DFT results

a single Ta adatom on Ru(10-10)
functional: PBEsol
remark: the same calculation in r2SCAN+rVV10 missed its lab check on metal adatoms
E_b of the adatom relative to the free atom (negative = bound): -8.917 eV